We ran TASK on r²SCAN geometries on W_Sn-doped Zn2SnO4 (P4122) at 12.5% site fraction, 1.5×10²¹ W/cm³ (periodic array of neutral dopants, at the undoped r2SCAN lattice, no spin-orbit coupling) (remark: not checked against measurements) and found that its W d-band center (minority spin, in the conduction band) relative to the valence band maximum is 5.64 eV, its bottom of the minority-spin W d level in the conduction band above the valence band edge is 5.21 eV, its top of the minority-spin W d-derived conduction-band states, measured from the valence band maximum is 6.29 eV, its electron occupancy of the spin-down (minority) W d level in the conduction band is 0.0 % and its share on W of the minority-spin W d level in the conduction band is 54 %.